DFT results

According to LDA, InSeO3F(100) [P-1] (film 8.2 angstroms in thickness) (remark: doubtful: it includes the strain energy of another functional's geometry) has a surface energy of 0.47 J/m2.